Calculated properties

r2SCAN+rVV10 predicts that ZnCdCs2P2 in No. 72 has an energy above hull (E_hull) of 23 meV/atom, an E_coh of 2.44 eV atom⁻¹ and a crystal density of 5.11 g cm⁻³.
r2SCAN+rVV10 predicts that ReTl2Br6 in No. 225 has a site-averaged Re spin moment (incl. induced contributions) of 3 μB.
r2SCAN meta-GGA gives TbPt4In in F-43m an ε″ (interband, 3 eV) of 14 and an ε″ (interband, 5 eV) of 7.3.
r2SCAN shifted to the HSE06 gap gives KNdS2O8 in No. 14 a static index of refraction (electronic only) of 1.65, a high-frequency dielectric constant ε_∞ of 2.71, a refractive index n (λ = 589 nm) of 1.66, an optical anisotropy Δn in the long-wavelength limit of 0.045, a birefringence Δn at 589 nm of 0.048 and an Abbe number (ν_d) of 72.
r2SCAN meta-GGA gives Rh3Ca2P3 in No. 59 a nearest-neighbour spacing d(P–P) of 2.25 Å, a shortest Rh–P distance of 2.26 Å, a shortest Ca–P distance of 3.00 Å and a shortest Ca–Rh distance of 3.02 Å.
r2SCAN meta-GGA gives Pt3MgLa2P4 in No. 115 a P 3p electron count per atom (filled states) of 3.7 and an E_F-referenced center of mass of the occupied P 3p partial DOS of -4.64 eV.
r2SCAN meta-GGA predicts that Rh9Sc2Y in No. 166 has an elastic stiffness C11 of 313 GPa, an elastic stiffness C12 of 151 GPa, an elastic stiffness C13 of 121 GPa, an elastic stiffness C33 of 329 GPa, an elastic stiffness C44 of 8.1 GPa and an elastic stiffness C14 of 23.7 GPa.
r2SCAN meta-GGA predicts that PtDyAs in No. 194 (remark: metallic, and in good metals electrons carry most of the heat) has a Wiedemann–Franz electronic thermal conductivity at room temperature of 16 W m-1 K-1, a bulk modulus divided by modulus of rigidity of 2.49, a v_l of 4.00 km s⁻¹, a shear sound velocity of 2.05 km s⁻¹, an average speed of sound of 2.29 km s⁻¹, a Debye characteristic temperature of 251 K and a κ_min of 0.61 W m-1 K-1.
r2SCAN shifted to the HSE06 gap gives GaGd3O6 in No. 36 a refractive index along the a axis at 589 nm of 1.98, a real part of the refractive index for E ∥ b at 589 nm of 1.98 and a refractive index along the c axis at 589 nm of 2.01.
r2SCAN meta-GGA predicts that Rh6SiB2 in Immm has a nearest-neighbour spacing d(B–B) of 1.84 Å, a shortest Rh–B distance of 2.13 Å and a shortest Rh–Si distance of 2.36 Å.
r2SCAN+rVV10 predicts that LaLi2CsI6 in No. 148 has a calculated energy band gap of 3.6 eV.
r2SCAN meta-GGA predicts that Nb3In2F9 in No. 12 has a main component V_zz of the EFG tensor at In of -6.38 ×10²¹ V/m², an asymmetry parameter of the electric field gradient at In of 0.52, a modulus of the indium nuclear quadrupole coupling e²Qq/h of 119 MHz and a max. NQR freq. (In) of 19.4 MHz.
r2SCAN meta-GGA predicts that Ag4AuZn in Amm2 has an Ag 4d projected DOS at the Fermi level (states/eV per Ag atom) of 0.042, an Au 5d projected DOS at the Fermi level (states/eV per Au atom) of 0.070 and a Zn 3d projected DOS at the Fermi level (states/eV per Zn atom) of 0.005.
r2SCAN+rVV10 gives Bi2RhMg2 in No. 141 a bare intraband plasma frequency ħω_p of 3.55 eV, a lowest plasmon energy of 14.25 eV, a plasmonic FOM (−Re ε/Im ε) at 633 nm of 0.24, a fraction of incident sunlight absorbed by an opaque specimen of 40 %, a visible light transmission (VLT) through a 10 nm film of 27 % and a hyperbolic bandwidth of 0.00 eV.
r2SCAN meta-GGA predicts that Bi2AgF8 in No. 12 has a splitting between the top valence band and the next same-spin band of 0.01 eV.
HSE06 hybrid DFT predicts that BiYO4 in No. 13 has a calculated E_g^dir of 2.22 eV, a calculated band gap including spin-orbit coupling of 2.20 eV and a calculated spin-orbit-corrected direct band-gap energy of 2.26 eV.